Computed values

| Crystal | Space group | Case | Functional | Result |
|---|---|---|---|---|
| Pt3Rh6Sn | R-3m | - | r2SCAN | B0 249 GPa |
| Zn2Al2Te5 | C2 | - | HSE06 | computed band gap 2.5 eV |
| F12MoTe | P21/m | - | G0W0 with spin-orbit coupling | computed band gap 8.1 eV |
| RaSe4Y2 | Pnma | - | the study of doping limits (r²SCAN, against HSE06's band edges) | E_pin(p-type) − E_VBM -0.45 eV; depth of the n-type pinning level below the bottom of the conduction band -0.88 eV; larger of the n-type and p-type doping limits -0.45 eV |
| CaYCuHgO4 | P2/m | Ni on Cu's site | r²SCAN, against HSE06's band edges | donor ionization energy 1.82 eV; acceptor CTL w.r.t. VBM 1.93 eV; ionisation energy of the defect's deepest level with respect to the closer band edge 1.07 eV; peak position of the acceptor luminescence band 1.20 eV; classical capture barrier height in the configuration coordinate diagram 0.59 eV |
| As2Ba3Ga4O14 | P321 | - | HSE06 | computed minimum direct band gap 4.32 eV |
| Au14CsY6 | P4/mmm | - | r2SCAN | modulus of elasticity in shear 27 GPa; E-modulus 71 GPa |
| Al2Cd2Hg2Ni6Zn3 | Cmmm | - | r2SCAN | crystal density 9.40 g/cc; cohesive energy 3.11 eV atom⁻¹; electronic density of states at the Fermi level N(EF) 0.387 per eV per atom |
| Zr2FeCo5B2 | P4/mbm | - | r2SCAN | modulus of elasticity in shear 123 GPa; E-modulus 308 GPa |
| CsInSe2 | C2/c | arsenic atom occupying a selenium lattice site | the study of a defect (r²SCAN+rVV10, along one configuration coordinate) | room-temperature spectral width of the acceptor emission 0.37 eV; defect Huang-Rhys factor S 29.6 |
| (101) AuNi12VZn2 surface | I4/mmm | - | r2SCAN | surface energy 2.2 J/m² |
| (211) In4Pt2Zr5 surface | Pnma | - | r2SCAN | work function 3.9 eV |
| CuGaS12Zn10 | Cm | - | r²SCANh | computed band gap in the presence of spin-orbit coupling 2.05 eV; crystal density 4.16 g/cc; energy above the lowest-energy combination of other phases 23 meV per atom |
| CSi3Ta3V2 | P63/mcm | - | r2SCAN | volume per atom 13 Å^3/atom |
| Al5LiMg2Te10 | I-4 | - | HSE06 | computed band gap in the presence of spin-orbit coupling 2.62 eV |
| (110) Ca2HfO4 surface | Pmc21 | - | r2SCAN | surface energy 1.2 J/m² |
| (110) Ge7HfSe24Si4 surface | P1 | - | r²SCAN+rVV10 | surface energy 0.6 J/m² |
| Al2Rh | I4/mmm | - | PBEsol | computed band gap 0.0 eV |
| K2Ba6Ge4Te5 | C2 | - | HSE06 | computed band gap 1.5 eV |
| GeHfO6Sr2 | Fm-3m | - | r²SCAN, harmonic | lowest zone-centre optical mode frequency calculated with r2SCAN (negative if imaginary) -80 cm^-1; highest q = 0 phonon frequency from the analytic part of the r2SCAN dynamical matrix 850 cm^-1; ω_min at cell-doubling q-points (r2SCAN, negative if imaginary) -15 cm^-1; r2SCAN imaginary soft-mode frequency (most negative value, 0 if none) -80 cm^-1; maximum phonon wavenumber at the r2SCAN level 850 cm^-1; ω_tilt of the octahedra in r2SCAN (< 0 if imaginary) -80 cm^-1 |
| Mg6Zn7InTe7Se7 | R3 | - | HSEsol | volume per atom 27 Å^3/atom |
| GaGe2Pt2 | P63/mmc | - | r2SCAN | magnetic moment 0.0 μB/atom |
| (010) In4MnN4O surface | Cmc21 | - | r²SCAN+rVV10 | surface energy 1.3 J/m² |
| O11Sr3Ti4 | Cmmm | - | r2SCAN | crystal density 4.95 g/cc; energy above the lowest-energy combination of other phases 28 meV per atom; cohesive energy 6.48 eV atom⁻¹ |